Simulation summary

1. TiNi4Cu3 (I4/mmm), (100) surface, 5.5 Å film: DFT-HSE06 density of electronic states g(E) within roughly 0.2 eV on either side of the Fermi level 0.344 states/eV per atom
2. Cd2SnSiP4 (I-4), (100) surface, 11.5 Å film: DFT-HSE06 EA 3.87 eV
3. Ta2Mo3 (R-3m, rhombohedral), (0001) facet, 4.6 Å thick layer: r2SCAN+SOC surface energy γ 3.47 J m-2
4. HfPt3Pd4 (C2/m): DFT-r2SCAN density of electronic states g(E) within roughly 0.4 eV on either side of the Fermi level 0.788 states/eV per atom
5. YIr2P2 (P4/nmm, tetragonal), (100) facet, 6.1 Å thick layer: DFT-r2SCAN calculated energy band gap 0.00 eV
6. BeZn3S2Se2 (R3m, rhombohedral), (11-20) facet, 5.7 Å thick layer: SevenNet-0 (machine-learned potential) surface energy γ 0.40 J m-2
7. RuRh2 (P-3m1), neutral H interstitial, 27-atom cell: DFT-PBEsol density of electronic states g(E) within roughly 0.4 eV on either side of the Fermi level 1.059 states/eV per atom
8. filled skutterudite ThPt4Ge12, neutral missing germanium atom (v_Ge), 34-atom supercell, referenced to the pure elements: DFT-r2SCAN E_form 1.75 eV